DFT results

VCoSi [F-43m], (110) surface, 11.5 Å film
functional: PET-OMat-S (machine-learned potential)
surface energy: 2.51 J/m^2